crystal	symmetry	case	theory	remark	result
purple plague (Al2Au)	Fm-3m	J ⟂ [110] within the (001) surface plane, single crystal, Fuchs-Sondheimer-type diffuse surfaces with p = 0	r2SCAN + a Boltzmann size-effect model	not checked against measurements; its bulk resistivity comes from a calculation that missed its lab check	square-wire resistivity at 295 K (5 nm wide) 28.2 μΩ cm; square-wire resistivity at 295 K (10 nm wide) 16.8 μΩ cm; square-wire resistivity at 295 K (20 nm wide) 11.1 μΩ cm
Al(CH3)F2(ads) on Al3Ti(110) with Al termination	-	-	detailed balance with unit sticking on optB88-vdW//rev-vdW-DF2	the same calculation in rev-vdW-DF2 missed its lab check on binding energies	log10 of the desorption rate constant in s⁻¹ (200 °C) -2.0; log10 of the desorption rate constant in s⁻¹ (300 °C) 1.3; log10 of the desorption rate constant in s⁻¹ (400 °C) 3.6
Hf0.5Zr0.5O2:Gd (Pca2₁, 6.25% cation-site substitution, 1.56% of O sites vacant for charge balance)	-	(111) thin film, in-plane biaxial strain -2%, one Hf15Zr15Gd2O63 quasirandom supercell, homogeneous ferroelectric switching along the polar/spacer layer-exchange path	HSE06 on r2SCAN+rVV10 geometries	4f levels left out	calculated band gap (at the transition state) 5.10 eV
β-Si3N4(0001) surface with 6.0 NH2 and 6.0 NH groups per nm²	-	surface N atom (bonded to 2 H and Si, and to Hf of the adsorbate; donating 2 H bonds to N; level with the adsorbate-free surface's top heavy atom; one of 2 alike) beside the adsorbed product of the step Hf-N-H* + AlMe3 → Hf-N-AlMe2* + CH4 (earlier: HfCl4 binds at N-H and loses Cl as HCl, then NH3 replaces the grafted group's Cl with NH2, releasing HCl (three times)), adsorbed at a surface density of 0.67 × 10¹⁴ per cm²	r2SCAN on r2SCAN+rVV10 geometries	the product may have lower forms	Bader charge of N (ground state) -1.67 e; Bader charge of N (with the core hole, counting its charge) -1.47 e; range of the initial-state N 1s shifts over the like atoms (highest less lowest) 0.19 eV
amorphous InGaZnO4 (cooled at 270 K/ps)	-	O atom (bonded to 2 In and 1 Ga; 3.26 Å from the defect) at interstitial H (charge -1; as a hydroxyl; nearest metals Zn at 2.5 Å, In at 2.7 Å, Ga at 2.9 Å, In at 3.0 Å and In at 3.0 Å)	HSE06 on r2SCAN geometries	such values missed their lab check; a learned potential made the glass; it may ionize in a larger cell; metals trap two of the electrons, and in HSE06 such forms are almost never as stable as charge +1	quadrupole coupling C_Q of ¹⁷O 4.22 MHz
4H-SiC	P63mc	silicon antisite on the carbon site paired with an oxygen interstitial, 4H polytype, charge +2, C1 symmetry, local vibrational mode: the 4th highest of 5, mostly of atoms other than the defect's O and Si, in a phonon gap	r2SCAN	-	share of the mode's kinetic energy (on a C 2.04 Å from the defect's Si) 0.54; share of the mode's kinetic energy (on a nearby C) 0.05; share of the mode's kinetic energy (on a C 2.32 Å from the defect's Si) 0.04; share of the mode's kinetic energy (on the defect's Si) 0.04; share of the mode's kinetic energy (on a Si 2.10 Å from the defect's Si) 0.03
otherwise H-passivated Si(001)-2×1 surface	-	reaction SbH3(g) → SbH2* + H* (dissociative adsorption; SbH2 goes to the Ge atom and H to the Si atom) at the two atoms of one dimer (bare Si and bare Ge), 2.36 nm² supercell	transition-state theory on ωB97M-V//r2SCAN+rVV10 with a CCSD(T) cluster correction	r2SCAN+rVV10 missed its lab check on barriers	log10 of the rate of crossing the barrier in s⁻¹ (from the gas at 1 Torr, per free site, 400 °C) 4.2; log10 of the rate of crossing the barrier in s⁻¹ (from the gas at 1 Torr, per free site, 600 °C) 3.7; log10 of the rate of crossing the barrier in s⁻¹ (from the gas at 1 Torr, per free site, 800 °C) 3.4; log10 of the rate of crossing the barrier in s⁻¹ (from the gas at 1 Torr, per free site, 1000 °C) 3.3; log10 of the rate constant of crossing the barrier in s⁻¹ (from the adsorbed state, 400 °C) 8.9; log10 of the rate constant of crossing the barrier in s⁻¹ (from the adsorbed state, 600 °C) 9.6
a-In-Ga-Zn-O (In:Ga:Zn = 1:1:4) containing an O_i defect	-	at a site where it rests at charge 0 as a peroxide ion, with O bonded to Zn at 2.02 Å, Zn at 2.06 Å, In at 2.62 Å, and O bonded to Zn at 2.03 Å, Zn at 2.05 Å, Zn at 2.10 Å, Fermi level at the conduction band minimum, against ½O2	DD-PBE0	a learned potential made the glass; not checked against measurements, and a related check on crystals missed; one site in one model	formation energy (charge 0) 0.75 eV; formation energy (charge -2) -1.42 eV
the gas-phase dissociative electron attachment e⁻ + SnCl3(NiPr2) → SnCl3 + NiPr2⁻	-	-	r2SCAN-D4//ωB97X-D3(BJ)	not checked against measurements	thermochemical threshold energy at 0 K 1.54 eV
α-cristobalite SiO2(101) with 4.9 single silanols per nm²	-	reaction O-Sn(NMe2)3* + H → O-Sn(NMe2)2* + HNMe2 (ligand's removal by a hydrogen atom; following O-H* + Sn(NMe2)4 → O-Sn(NMe2)3* + HNMe2; the grafted Sn is bonded to one O of the surface), 1.63 nm² cell	HSE06-D3(BJ)//r2SCAN+rVV10 with a CCSD(T) cluster correction	not checked against measurements; the surface has already gained unpaired spins	adsorption energy before reaction (negative if bound) -0.72 eV
surface reaction Al(CH3)ClF_ads → Al(CH3)F_ads + Cl_ads on RhAl(110), Al/Rh termination	-	-	r2SCAN+rVV10//rev-vdW-DF2	the same calculation in rev-vdW-DF2 missed its lab check	activation barrier from the adsorbed reactant 0.16 eV; energy of the transition state relative to the gas-phase reactant -1.99 eV
Cu	Fm-3m	cleavage through a sheet of Re on Cu sites in the (111) plane, 4.52 Re per nm² or 1 per 4 primitive cells of the plane, neutral cell, cut between atomic planes 2.06 Å apart	r2SCAN+rVV10 on r2SCAN geometries	not checked against measurements	relaxed work of separation (both faces together) 4.03 J/m²